DFT results

Q: What does r2SCAN give for Bi2TeO6 in Cmce, no. 64 (-1% uniaxial strain along [010])?
A: The calculated smallest direct gap is 1.991 eV.